First-principles data

compound	case	method	remark	result
near-interfacial O_i defect in an a-Al2O3/a-InGaZnO4 stack	depth of 1.5 Å in amorphous InGaZnO4 from interface 1, 1 O neighbor(s) in charge state +2, 1 Al and 1 Ga neighbor(s) in charge state -2	hybrid DFT (HSE06)	one site in one model; a metastable level; the glass itself may hold the carrier; includes a wider rearrangement of the stack; not converged with the cell's size; its depth differs with its charge; this method missed its lab check	trap energy E_T − E_V for the 0/-1 transition, with respect to the a-InGaZnO4 valence band 2.34 eV; E_CBM(a-InGaZnO4) − ε(0/-1) 0.28 eV; trap energy E_T − E_V for the 0/-1 transition, with respect to the a-Al2O3 valence band 1.94 eV; E_CBM(a-Al2O3) − ε(0/-1) 3.50 eV
V_O–NH complex near the a-SiO2/a-InGaZnO4 interface (model 2)	0.5 Å from interface 2 on the amorphous InGaZnO4 side	HISS	one site in one model; the passivant doesn't stay bonded at the defect; the same calculation in HSE06 missed its lab check	trap energy E_T − E_V for the +2/0 transition, with respect to the a-InGaZnO4 valence band 1.63 eV
near-interfacial O_i defect in an a-HfO2/a-InGaZnO4 stack	0.5 Å into the amorphous HfO2 from interface 1, bonded to 1 O + 1 Zn at charge +2, bonded to 1 Hf + 1 In + 1 Zn at charge -2	TASK	one site in one model; includes a wider rearrangement of the stack; the defect moves or rebonds away from this site; not converged with the cell's size; its depth differs with its charge; the same calculation in HSE06 missed its lab check	trap energy E_T − E_V for the 0/-2 transition, with respect to the a-InGaZnO4 valence band 1.24 eV